Relaxed structures from a DFT study of an O vacancy near the interface of orthorhombic HfO2(100) on amorphous SiO2

They can include metastable forms and reference structures, such as a clean host or a free molecule. Learned potentials proposed many of the starting structures, and made any amorphous part.

A periodic cell (Hf50O173Si37, charge -2), relaxed in r2SCAN:
260
Lattice="11.2608 0 0 0.0512 11.2991 0 0 0 25.829" pbc="T T T"
O 6.43 1.169 0.018
O 9.63 7.976 0.014
O 2.874 5.998 0.15
O 4.921 7.598 0.199
O 4.911 4.173 0.327
O 0.338 6.792 0.335
O 7.209 8.834 0.285
O 2.336 10.898 0.401
Hf 9.094 4.05 0.925
Hf 2.333 1.818 0.973
Hf 1.087 4.988 0.964
Hf 3.54 9.321 1.076
Hf 6.856 10.8 1.078
Hf 10.034 0.684 1.187
Hf 11.233 8.637 1.179
Hf 5.905 2.795 1.254
Hf 4.627 5.843 1.282
Hf 8.203 7.376 1.416
O 4.182 1.627 1.767
O 10.894 3.754 1.871
O 6.548 6.184 1.858
O 1.849 8.415 1.869
O 8.698 10.497 1.856
O 5.41 10.068 2.347
O 2.03 3.411 2.431
O 7.646 3.359 2.439
O 0.984 1.114 2.474
O 3.197 5.586 2.641
O 8.849 5.606 2.603
O 4.157 7.91 2.63
O 9.924 7.884 2.555
O 6.493 1.043 2.651
O 11.004 10.177 2.664
O 9.696 1.612 3.01
O 5.257 4.042 2.985
O 0.733 6.112 2.964
O 3.045 10.644 2.983
O 7.514 8.45 3.112
Hf 4.617 0.506 3.513
Hf 0.264 2.799 3.544
Hf 7.032 5.11 3.609
Hf 2.416 7.314 3.582
Hf 9.246 9.646 3.696
Hf 5.652 8.57 3.916
Hf 1.233 10.861 3.894
Hf 7.9 1.825 3.985
Hf 3.42 4.056 3.975
Hf 10.265 6.269 3.992
O 3.495 1.942 4.442
O 10.289 4.197 4.521
O 5.769 6.488 4.477
O 1.247 8.737 4.496
O 8.056 11.053 4.524
O 0.476 1.276 5.013
O 5.049 10.328 4.988
O 7.254 3.567 5.054
O 2.738 5.804 5.101
O 9.545 8.054 5.065
O 1.668 3.521 5.203
O 8.422 5.803 5.212
O 3.919 8.06 5.231
O 10.671 10.335 5.241
O 6.145 1.305 5.28
O 9.114 2.013 5.742
O 4.64 4.238 5.72
O 0.168 6.492 5.743
O 6.901 8.791 5.717
O 2.44 11.035 5.696
Hf 2.302 1.774 6.218
Hf 9.076 4.069 6.245
Hf 4.557 6.326 6.227
Hf 0.081 8.594 6.221
Hf 6.824 10.856 6.231
Hf 10.326 0.625 6.566
Hf 5.837 2.873 6.622
Hf 1.364 5.099 6.619
Hf 8.093 7.398 6.56
Hf 3.639 9.645 6.559
O 6.393 6.198 7.106
O 1.915 8.515 7.125
O 4.107 1.729 7.171
O 10.895 3.945 7.163
O 8.633 10.782 7.16
O 0.829 1.132 7.571
O 9.866 7.935 7.635
O 5.388 10.208 7.627
O 7.61 3.425 7.703
O 3.148 5.634 7.674
O 8.754 5.662 7.818
O 4.269 7.944 7.834
O 11.001 10.17 7.789
O 6.502 1.153 7.937
O 1.988 3.37 7.916
O 0.77 6.225 8.347
O 7.503 8.518 8.349
O 9.737 1.729 8.424
O 5.241 3.932 8.421
O 3.067 10.775 8.36
Hf 2.498 7.399 8.832
Hf 9.194 9.702 8.836
Hf 4.719 0.638 8.907
Hf 0.183 2.87 8.906
Hf 6.924 5.201 8.867
Hf 10.172 6.406 9.147
Hf 1.217 10.789 9.104
Hf 7.896 1.924 9.306
Hf 3.414 4.031 9.305
Hf 5.677 8.674 9.251
O 1.213 8.728 9.643
O 5.672 6.572 9.674
O 10.279 4.328 9.815
O 8.231 11.212 9.944
O 3.516 1.947 9.964
O 0.633 1.217 10.084
O 2.721 5.816 10.235
O 9.562 8.144 10.22
O 5.136 10.434 10.225
O 10.666 10.345 10.324
O 7.27 3.706 10.39
O 8.377 5.958 10.371
O 3.866 8.17 10.517
O 6.154 1.456 10.591
O 1.595 3.53 10.609
O 4.625 4.284 11.042
O 11.26 6.545 11.005
O 6.955 8.913 10.965
O 9.103 2.201 11.14
O 2.258 10.813 11.098
Hf 4.449 6.38 11.407
Hf 0.13 8.642 11.403
Hf 2.17 1.554 11.473
Hf 9.014 4.264 11.457
Hf 9.944 0.412 11.637
Hf 6.713 10.928 11.622
Hf 1.232 5.255 11.816
Hf 8.209 7.537 11.809
Hf 5.897 3.043 12.066
O 6.367 6.322 12.139
O 1.814 8.218 12.29
Hf 3.348 9.473 12.252
O 10.814 3.981 12.497
O 0.282 1.475 12.59
O 8.442 11.033 12.563
O 3.008 5.79 12.802
O 3.468 1.013 12.933
O 9.872 8.16 12.864
O 10.971 10.296 12.903
O 8.77 5.784 12.96
O 5.169 10.351 13.044
O 6.089 1.262 13.095
O 4.61 7.709 13.146
O 7.461 3.777 13.205
O 1.898 3.265 13.251
Si 0.283 2.864 13.389
Si 6.091 7.19 13.548
O 7.285 8.227 13.54
O 4.549 3.411 13.575
Si 4.787 0.51 13.74
O 0.799 5.836 13.754
Si 10.319 9.264 13.985
Si 7.81 5.127 14.114
O 2.735 9.853 14.146
Si 2.281 6.108 14.287
Si 3.168 3.495 14.362
O 6.471 5.971 14.6
O 0.326 8.714 14.813
O 10.993 2.682 14.854
Si 1.905 8.913 15.14
O 9.194 9.606 15.105
O 2.891 4.874 15.153
O 2.553 7.422 15.164
O 4.767 0.671 15.375
O 2.86 2.342 15.47
O 8.697 4.967 15.459
O 0.398 0.3 15.95
Si 11.043 1.767 16.183
Si 4.111 1.819 16.349
O 9.495 7.348 16.415
O 5.059 3.149 16.512
O 9.501 1.554 16.624
Si 9.206 8.941 16.597
Si 9.396 5.761 16.695
O 1.836 9.518 16.669
O 10.8 5.019 17.034
Si 0.601 10.459 17.12
O 0.578 2.637 17.292
O 7.498 3.091 17.296
O 7.789 9.149 17.411
O 10.452 9.659 17.371
Si 6.033 3.593 17.723
O 3.711 1.379 17.868
Si 8.684 2.18 17.868
Si 11.081 3.819 18.102
O 6.085 5.171 18.12
O 8.621 5.567 18.086
O 0.928 11.294 18.471
O 8.028 0.989 18.723
O 9.73 3.111 18.696
Si 7.09 8.912 18.888
O 5.564 2.77 19.027
Si 7.329 5.803 18.992
O 5.477 9.065 19.176
Si 4.276 1.849 19.342
O 0.717 4.333 19.314
O 7.321 7.375 19.285
O 1.336 6.892 19.682
O 7.82 9.935 19.902
Si 0.361 10.932 19.945
Si 8.439 0.101 20.011
O 0.562 9.347 20.042
O 10.074 11.271 20.034
O 4.772 0.564 20.159
O 3.298 2.656 20.371
O 7.463 5.039 20.399
Si 1.198 5.43 20.371
O 3.102 8.748 20.421
Si 1.571 8.231 20.572
Si 4.713 8.794 20.612
O 2.655 5.081 20.939
O 1.045 0.448 21.104
O 5.101 4.315 21.208
O 7.995 0.867 21.326
O 5.213 7.427 21.322
Si 3.585 3.879 21.444
O 0.189 5.527 21.635
Si 6.604 4.582 21.697
O 5.11 9.921 21.707
Si 4.734 0.197 21.75
O 1.071 7.938 22.085
O 7.271 3.246 22.267
O 3.284 0.438 22.356
Si 7.298 1.656 22.538
Si 1.711 0.675 22.552
O 5.781 1.075 22.6
O 6.511 5.753 22.811
Si 0.452 6.615 22.825
Si 5.472 6.999 22.875
O 3.398 3.645 23.038
O 1.392 2.167 23.095
O 4.077 6.667 23.599
O 1.217 10.912 23.648
O 10.355 6.766 23.669
O 6.182 8.188 23.729
O 8.172 1.389 23.846
O 1.623 6.192 23.831
Si 2.495 2.835 24.134
Si 2.83 6.943 24.643
O 3.227 1.665 24.939
O 2.655 8.472 25.121
Si 5.854 8.645 25.234
Si 1.043 11.09 25.239
Si 10.139 6.429 25.27
Si 8.087 1.651 25.471
O 1.872 3.57 25.488
O 10.663 4.792 25.495
O 5.148 10.065 25.555
O 0.458 1.25 25.742
O 7.532 3.256 25.683
O 8.597 5.873 25.794
O 11.046 10.22 25.779

A periodic cell (Hf50O173Si37, charge -1, net moment 1 μB), relaxed in r2SCAN:
260
Lattice="11.2608 0 0 0.0512 11.2991 0 0 0 25.829" pbc="T T T"
O 9.644 7.961 0.011
O 6.659 1.058 0.09
O 2.916 5.964 0.119
O 4.947 7.588 0.207
O 5.046 4.165 0.303
O 0.365 6.783 0.326
O 7.229 8.834 0.27
O 2.377 10.899 0.373
Hf 2.367 1.8 0.964
Hf 9.113 4.114 0.988
Hf 1.131 4.989 0.982
Hf 3.532 9.286 1.05
Hf 5.967 2.748 1.245
Hf 11.234 8.604 1.185
Hf 6.798 10.702 1.199
Hf 10.237 0.652 1.302
Hf 4.647 5.81 1.277
Hf 8.197 7.379 1.408
O 4.228 1.631 1.745
O 8.707 10.633 1.814
O 10.911 3.774 1.885
O 6.552 6.212 1.882
O 1.845 8.431 1.873
O 0.894 1.109 2.413
O 2.036 3.367 2.446
O 7.636 3.354 2.434
O 5.316 10.062 2.364
O 3.145 5.57 2.59
O 8.844 5.604 2.603
O 4.143 7.891 2.634
O 9.889 7.905 2.556
O 6.472 1.026 2.695
O 10.973 10.201 2.656
O 5.246 4.07 2.95
O 0.711 6.142 2.963
O 7.477 8.578 3.035
O 3.003 10.717 2.987
O 9.714 1.65 3.074
Hf 4.591 0.53 3.552
Hf 0.252 2.822 3.58
Hf 7.013 5.11 3.626
Hf 2.406 7.313 3.591
Hf 9.23 9.667 3.7
Hf 5.625 8.567 3.935
Hf 1.225 10.861 3.918
Hf 7.902 1.824 4.005
Hf 3.413 4.068 3.971
Hf 10.257 6.286 4.013
O 3.489 1.97 4.445
O 10.29 4.223 4.528
O 5.772 6.503 4.476
O 1.236 8.76 4.484
O 8.053 11.064 4.53
O 0.488 1.282 5.005
O 5.035 10.331 4.987
O 7.248 3.569 5.05
O 2.737 5.808 5.082
O 9.523 8.075 5.054
O 1.66 3.535 5.207
O 8.413 5.814 5.21
O 3.907 8.064 5.235
O 10.657 10.347 5.241
O 6.135 1.306 5.298
O 4.644 4.25 5.705
O 0.167 6.516 5.736
O 6.895 8.795 5.696
O 2.438 11.048 5.697
O 9.111 2.027 5.754
Hf 2.291 1.791 6.239
Hf 4.546 6.331 6.243
Hf 0.068 8.61 6.234
Hf 6.812 10.861 6.248
Hf 9.062 4.081 6.265
Hf 10.313 0.635 6.582
Hf 5.825 2.88 6.635
Hf 1.352 5.11 6.628
Hf 8.078 7.408 6.572
Hf 3.625 9.653 6.574
O 6.384 6.207 7.104
O 1.903 8.526 7.12
O 4.099 1.738 7.173
O 10.886 3.959 7.163
O 8.625 10.79 7.159
O 0.82 1.141 7.569
O 9.858 7.94 7.628
O 5.379 10.211 7.628
O 7.6 3.431 7.702
O 3.135 5.643 7.664
O 8.742 5.67 7.818
O 4.256 7.948 7.834
O 10.99 10.179 7.792
O 6.492 1.158 7.942
O 1.978 3.378 7.913
O 0.76 6.233 8.343
O 7.491 8.528 8.338
O 9.73 1.736 8.423
O 5.228 3.942 8.417
O 3.058 10.782 8.359
Hf 2.489 7.405 8.842
Hf 9.184 9.709 8.847
Hf 4.714 0.644 8.921
Hf 0.176 2.878 8.917
Hf 6.915 5.205 8.879
Hf 1.21 10.793 9.115
Hf 10.164 6.409 9.155
Hf 7.889 1.926 9.318
Hf 3.405 4.03 9.318
Hf 5.667 8.677 9.262
O 1.201 8.734 9.639
O 5.664 6.577 9.672
O 10.267 4.333 9.812
O 8.22 11.215 9.94
O 3.507 1.953 9.965
O 0.626 1.224 10.083
O 2.713 5.82 10.231
O 9.553 8.148 10.215
O 5.124 10.437 10.227
O 10.658 10.35 10.328
O 7.262 3.709 10.387
O 8.369 5.961 10.373
O 3.857 8.173 10.513
O 6.145 1.458 10.592
O 1.586 3.535 10.605
O 4.619 4.288 11.041
O 11.252 6.549 11.003
O 6.95 8.916 10.957
O 9.095 2.203 11.141
O 2.246 10.815 11.098
Hf 4.439 6.384 11.413
Hf 0.123 8.646 11.409
Hf 2.163 1.555 11.482
Hf 9.003 4.267 11.465
Hf 9.94 0.414 11.647
Hf 6.704 10.93 11.63
Hf 1.223 5.261 11.822
Hf 8.201 7.54 11.815
Hf 5.888 3.045 12.077
O 6.357 6.328 12.137
O 1.81 8.216 12.282
Hf 3.34 9.477 12.265
O 10.81 3.984 12.491
O 0.278 1.478 12.589
O 8.434 11.033 12.561
O 3.002 5.792 12.803
O 3.465 1.004 12.931
O 9.867 8.161 12.861
O 10.965 10.296 12.906
O 8.761 5.788 12.961
O 5.167 10.35 13.048
O 6.083 1.262 13.097
O 4.601 7.715 13.143
O 1.897 3.266 13.243
O 7.456 3.782 13.202
Si 0.281 2.87 13.387
O 7.275 8.234 13.535
O 4.541 3.411 13.573
Si 6.082 7.195 13.55
Si 4.783 0.508 13.747
O 0.793 5.837 13.755
Si 10.315 9.262 13.99
Si 7.803 5.13 14.119
O 2.725 9.851 14.149
Si 2.276 6.107 14.293
Si 3.162 3.492 14.365
O 6.464 5.975 14.598
O 0.323 8.707 14.81
O 11 2.689 14.851
Si 1.899 8.911 15.149
O 9.187 9.6 15.103
O 2.883 4.871 15.154
O 2.551 7.422 15.165
O 4.76 0.669 15.379
O 2.854 2.336 15.466
O 8.691 4.964 15.459
O 0.395 0.293 15.941
Si 11.046 1.764 16.174
Si 4.102 1.817 16.353
O 9.498 7.341 16.41
O 5.048 3.146 16.515
O 9.499 1.558 16.594
Si 9.201 8.931 16.596
Si 9.398 5.755 16.695
O 1.827 9.515 16.674
O 10.8 5.008 17.027
Si 0.59 10.458 17.119
O 0.581 2.627 17.287
O 7.492 3.081 17.287
O 7.781 9.132 17.404
O 10.442 9.657 17.369
Si 6.031 3.585 17.723
Si 8.683 2.168 17.844
O 3.7 1.377 17.871
Si 11.079 3.807 18.095
O 6.086 5.161 18.123
O 8.625 5.561 18.086
O 0.857 0 18.468
O 8.042 0.954 18.677
O 9.727 3.095 18.682
Si 7.086 8.898 18.881
O 5.565 2.76 19.028
Si 7.332 5.792 18.992
O 5.474 9.058 19.166
Si 4.274 1.845 19.342
O 0.715 4.321 19.308
O 7.316 7.363 19.288
O 1.324 6.888 19.674
O 7.82 9.92 19.894
Si 0.355 10.933 19.944
Si 8.434 0.088 19.983
O 0.569 9.351 20.047
O 10.068 11.262 20.06
O 4.767 0.557 20.158
O 3.302 2.652 20.38
O 7.473 5.022 20.398
Si 1.197 5.422 20.357
O 3.103 8.732 20.418
Si 1.569 8.224 20.565
Si 4.713 8.786 20.6
O 2.658 5.084 20.927
O 1.048 0.46 21.094
O 5.106 4.318 21.216
O 7.955 0.887 21.267
O 5.226 7.422 21.309
Si 3.588 3.885 21.438
O 0.193 5.511 21.629
Si 4.734 0.186 21.745
Si 6.613 4.577 21.697
O 5.106 9.91 21.702
O 1.073 7.927 22.082
O 7.266 3.243 22.293
O 3.29 0.432 22.363
Si 1.716 0.669 22.538
Si 7.29 1.646 22.506
O 5.778 1.06 22.607
O 6.532 5.755 22.808
Si 0.459 6.6 22.812
Si 5.49 6.997 22.856
O 3.392 3.658 23.036
O 1.403 2.149 23.119
O 4.095 6.662 23.582
O 1.226 10.889 23.627
O 10.365 6.744 23.668
O 6.19 8.19 23.721
O 8.194 1.337 23.794
O 1.629 6.176 23.822
Si 2.513 2.835 24.134
Si 2.848 6.917 24.617
O 3.28 1.69 24.948
O 2.675 8.443 25.12
Si 5.864 8.637 25.223
Si 1.077 11.073 25.213
Si 10.159 6.416 25.263
Si 8.226 1.607 25.407
O 1.887 3.554 25.508
O 10.671 4.784 25.519
O 5.162 10.055 25.576
O 0.499 1.241 25.714
O 7.691 3.189 25.667
O 8.604 5.87 25.808
O 11.106 10.201 25.809

A periodic cell (Hf50O173Si37, charge +1, net moment 1 μB), relaxed in r2SCAN:
260
Lattice="11.2608 0 0 0.0512 11.2991 0 0 0 25.829" pbc="T T T"
O 8.583 5.883 -0.002
O 6.562 1.378 0.069
O 9.145 2.312 0.131
O 2.939 5.969 0.056
O 4.916 7.64 0.144
O 9.643 7.979 0.117
O 7.218 8.808 0.186
O 11.222 10.164 0.155
O 5.241 4.278 0.26
O 0.407 6.862 0.319
O 2.471 10.922 0.357
O 8.609 11.232 0.444
Hf 3.508 9.21 0.944
Hf 2.325 1.815 0.976
Hf 9.204 4.181 1.015
Hf 1.19 5.078 1
Hf 6.628 10.662 1.141
Hf 10.365 0.672 1.338
Hf 4.609 5.865 1.273
Hf 5.751 2.796 1.374
Hf 11.174 8.549 1.352
Hf 8.137 7.426 1.467
O 4.141 1.671 1.852
O 10.948 3.806 1.869
O 6.472 6.38 1.914
O 1.834 8.562 1.902
O 7.534 3.405 2.237
O 5.087 10.06 2.253
O 0.839 1.053 2.415
O 1.994 3.31 2.505
O 2.99 5.549 2.491
O 8.867 5.568 2.575
O 4.13 7.796 2.564
O 7.477 9.304 2.615
O 6.452 0.946 2.662
O 9.765 7.937 2.707
O 10.531 10.33 2.661
O 9.641 1.753 2.925
O 5.16 4.194 2.924
O 0.641 6.276 2.909
O 2.901 10.801 3.122
Hf 4.515 0.499 3.611
Hf 0.228 2.836 3.622
Hf 7.023 5.231 3.621
Hf 2.396 7.336 3.596
Hf 5.667 8.527 3.83
Hf 7.859 1.871 3.959
Hf 3.362 4.084 3.986
Hf 9.047 9.536 3.998
Hf 1.12 10.825 3.969
Hf 10.231 6.283 4.055
O 1.143 8.755 4.444
O 3.502 2.012 4.491
O 10.293 4.23 4.507
O 5.714 6.533 4.498
O 8.139 11.217 4.547
O 5.114 10.285 4.944
O 0.424 1.27 4.983
O 7.219 3.6 4.963
O 2.717 5.825 5.044
O 1.621 3.534 5.215
O 8.407 5.797 5.228
O 9.576 7.994 5.182
O 3.898 8.106 5.155
O 6.107 1.332 5.266
O 10.634 10.302 5.312
O 7.18 8.883 5.418
O 9.104 2.064 5.701
O 4.612 4.279 5.698
O 0.193 6.498 5.731
O 2.398 11.051 5.694
Hf 4.513 6.357 6.243
Hf 6.809 10.922 6.233
Hf 2.271 1.793 6.261
Hf 9.038 4.071 6.279
Hf 0.074 8.585 6.317
Hf 10.261 0.649 6.6
Hf 5.784 2.905 6.618
Hf 8.074 7.39 6.626
Hf 3.621 9.662 6.561
Hf 1.335 5.107 6.658
O 6.36 6.24 7.089
O 1.926 8.518 7.096
O 4.08 1.74 7.164
O 10.863 3.975 7.163
O 8.608 10.796 7.158
O 0.786 1.141 7.557
O 5.385 10.207 7.567
O 7.563 3.443 7.66
O 3.115 5.651 7.657
O 9.851 7.927 7.672
O 8.713 5.675 7.829
O 4.25 7.957 7.797
O 10.969 10.179 7.822
O 6.477 1.164 7.91
O 1.96 3.371 7.913
O 0.745 6.246 8.343
O 7.455 8.552 8.264
O 3.05 10.782 8.338
O 9.697 1.755 8.394
O 5.204 3.941 8.401
Hf 4.704 0.652 8.918
Hf 0.159 2.876 8.929
Hf 6.888 5.197 8.891
Hf 2.489 7.404 8.86
Hf 9.169 9.711 8.872
Hf 1.205 10.788 9.132
Hf 10.152 6.395 9.189
Hf 7.865 1.921 9.324
Hf 3.388 4.021 9.338
Hf 5.651 8.671 9.261
O 1.181 8.727 9.624
O 5.645 6.577 9.657
O 10.25 4.325 9.815
O 8.196 11.217 9.921
O 3.49 1.946 9.957
O 0.604 1.223 10.077
O 2.695 5.817 10.229
O 9.527 8.145 10.221
O 5.118 10.433 10.191
O 10.64 10.349 10.343
O 7.248 3.701 10.368
O 8.349 5.95 10.38
O 3.844 8.171 10.487
O 6.121 1.451 10.574
O 1.573 3.53 10.601
O 6.946 8.907 10.917
O 4.609 4.287 11.031
O 11.233 6.542 11.011
O 9.075 2.19 11.133
O 2.223 10.807 11.092
Hf 4.416 6.385 11.417
Hf 0.104 8.641 11.421
Hf 2.145 1.549 11.491
Hf 8.98 4.256 11.48
Hf 6.683 10.919 11.624
Hf 9.93 0.406 11.672
Hf 1.206 5.254 11.842
Hf 8.185 7.533 11.829
Hf 5.865 3.038 12.089
O 6.332 6.331 12.131
O 1.8 8.198 12.264
Hf 3.314 9.474 12.293
O 10.791 3.972 12.496
O 8.41 11.014 12.549
O 0.267 1.471 12.59
O 2.993 5.78 12.807
O 3.451 0.981 12.919
O 9.858 8.145 12.864
O 10.945 10.28 12.923
O 8.738 5.781 12.967
O 5.156 10.34 13.034
O 6.067 1.249 13.084
O 4.578 7.721 13.13
O 1.884 3.259 13.233
O 7.434 3.781 13.191
Si 0.268 2.861 13.398
Si 6.059 7.198 13.548
O 7.246 8.245 13.516
O 4.519 3.393 13.566
Si 4.771 0.495 13.746
O 0.787 5.825 13.763
Si 10.306 9.234 14.01
Si 7.781 5.124 14.131
O 2.702 9.839 14.156
Si 2.271 6.093 14.305
Si 3.143 3.474 14.37
O 6.444 5.98 14.593
O 0.322 8.675 14.81
O 11.003 2.668 14.861
O 9.177 9.55 15.123
O 2.874 4.852 15.158
O 2.558 7.409 15.167
Si 1.891 8.891 15.169
O 4.739 0.653 15.372
O 2.824 2.308 15.451
O 8.661 4.936 15.466
O 0.377 0.26 15.955
Si 11.026 1.731 16.18
Si 4.063 1.789 16.355
O 9.51 7.29 16.425
O 5.001 3.121 16.533
O 9.468 1.536 16.563
Si 9.205 8.878 16.617
Si 9.378 5.709 16.715
O 1.821 9.493 16.689
O 10.769 4.946 17.046
Si 0.581 10.432 17.138
O 0.552 2.576 17.31
O 7.445 3.028 17.293
O 7.788 9.055 17.429
O 10.441 9.618 17.385
Si 5.991 3.534 17.747
Si 8.644 2.112 17.824
O 3.639 1.342 17.863
Si 11.034 3.745 18.118
O 8.592 5.51 18.097
O 6.055 5.103 18.173
O 0.9 11.268 18.492
O 8.016 0.871 18.632
O 9.679 3.026 18.687
Si 7.085 8.824 18.897
O 5.52 2.685 19.041
Si 7.314 5.725 19.027
O 5.466 8.994 19.135
Si 4.208 1.793 19.338
O 7.312 7.296 19.344
O 0.648 4.254 19.352
O 1.248 6.835 19.668
O 7.792 9.869 19.914
Si 8.409 0.036 19.953
Si 0.328 10.899 19.958
O 4.66 0.484 20.148
O 0.535 9.317 20.06
O 10.041 11.229 20.064
O 3.072 8.653 20.348
O 3.251 2.609 20.39
O 7.462 4.916 20.422
Si 1.136 5.378 20.369
Si 1.536 8.175 20.535
Si 4.677 8.71 20.542
O 2.609 5.052 20.932
O 1.002 0.419 21.135
O 7.932 0.884 21.218
O 5.078 4.24 21.234
O 5.199 7.341 21.245
Si 3.543 3.85 21.43
Si 4.665 0.096 21.723
Si 6.587 4.492 21.715
O 0.135 5.493 21.65
O 5.033 9.823 21.674
O 1.085 7.896 22.076
O 3.256 0.363 22.419
O 7.213 3.165 22.4
Si 7.229 1.553 22.472
Si 1.683 0.613 22.568
O 5.735 0.955 22.576
O 6.505 5.696 22.804
Si 0.421 6.598 22.805
Si 5.472 6.944 22.788
O 3.342 3.652 23.039
O 1.398 2.079 23.203
O 4.071 6.641 23.521
O 6.173 8.154 23.634
O 10.348 6.817 23.693
O 1.188 10.826 23.664
O 8.109 1.121 23.779
O 1.585 6.139 23.817
Si 2.505 2.837 24.159
Si 2.826 6.901 24.533
O 3.34 1.772 25.027
O 2.66 8.432 25.043
Si 5.881 8.628 25.123
Si 1.133 11.003 25.247
Si 10.159 6.478 25.282
Si 8.091 1.244 25.362
O 1.855 3.556 25.548
O 10.692 4.874 25.544
O 5.23 10.097 25.476
O 0.517 1.194 25.718
